First-principles data

Al2PtBa(001) in No. 63, 7.3 Å film by DFT-PBEsol (remark: doubtful) → DOS within ~0.2 eV of E_F 0.720 states/eV per atom